{"compound": "ZrPt5Sb", "space_group": "P4/mmm, tetragonal", "system": "substitutional Sc on the Zr site, 1 out of 4", "method": "PBEsol", "substitution energy [eV]": -0.28}
{"compound": "Ga3AlSe4", "space_group": "P3m1, trigonal", "system": "substitutional Bi on the Se site (site 5 of 8), 1 out of 24", "method": "OFR2", "remark": "doubtful: it includes the strain energy of another functional's geometry", "substitution energy [eV]": 2.38}
{"compound": "NiAs-type TiSe", "space_group": "P63/mmc", "system": "I substituting for Se, 1 in 18", "method": "r2SCAN+SOC", "remark": "doubtful: it includes the strain energy of another functional's geometry", "substitution energy [eV]": 2.37}
{"compound": "Sr4Mg3", "space_group": "Cmmm", "system": "Cu substituting for Mg, 1 in 12", "method": "HSE06", "substitution energy [eV]": 0.63}
{"compound": "mullite-type Bi2Al4O9", "system": "substitutional Ge on the O site (site 3 of 4), 1 out of 18", "method": "r2SCAN", "substitution energy [eV]": 9.89}
{"compound": "In3Te4", "space_group": "R-3m", "system": "Mg substituting for In (site 2 of 2), 1 in 12", "method": "r2SCAN", "remark": "doubtful: it includes the strain energy of another functional's geometry", "substitution energy [eV]": -0.86}
{"compound": "Zr2SbP", "space_group": "P63/mmc, hexagonal", "system": "substitutional Hf on the Zr site, 1 out of 16", "method": "PBEsol", "substitution energy [eV]": 0.34}
{"compound": "CaCu2Ga3", "space_group": "P6/mmm, hexagonal", "system": "substitutional Pt on the Cu site, 1 out of 12", "method": "PBEsol", "substitution energy [eV]": -1.16}
{"compound": "Zr2Sn3S5Se5", "space_group": "P3m1, trigonal", "system": "substitutional Br on the S site (site 3 of 5), 1 out of 15", "method": "rVV10", "substitution energy [eV]": -0.03}
{"compound": "Rb4In2S5", "space_group": "P-1, triclinic", "system": "substitutional Zn on the In site (site 2 of 2), 1 out of 8", "method": "PBEsol", "substitution energy [eV]": 1.32}
{"compound": "MgCu2SiS4", "space_group": "Pmn21", "system": "Ti substituting for Cu, 1 in 8", "method": "PET-OMat-S (machine-learned potential)", "substitution energy [eV]": 0.73}
{"compound": "ScAuGa", "space_group": "P31m, trigonal", "system": "substitutional Ni on the Au site (next to 6 Ga and 3 Sc), 1 out of 9", "method": "PET-OMat-S (machine-learned potential)", "substitution energy [eV]": -0.07}
{"compound": "Nb2Pd4InGa", "space_group": "Pmmm", "system": "Zn substituting for Pd, 1 in 16", "method": "HSE06", "remark": "doubtful: it includes the strain energy of another functional's geometry", "substitution energy [eV]": 1.06}
{"compound": "Hf3Fe8Sn", "space_group": "Cm", "system": "Mn substituting for Fe (site 2 of 4), 1 in 24", "method": "GAM", "remark": "doubtful: it includes the strain energy of another functional's geometry", "substitution energy [eV]": 0.32}
{"compound": "NiAs-type PtSn", "space_group": "P63/mmc, hexagonal", "system": "substitutional Ag on the Sn site, 1 out of 16", "method": "PBEsol", "substitution energy [eV]": 1.41}
{"compound": "TaAs", "space_group": "I41md, tetragonal", "system": "substitutional Pb on the As site, 1 out of 18", "method": "r2SCAN", "substitution energy [eV]": 3.51}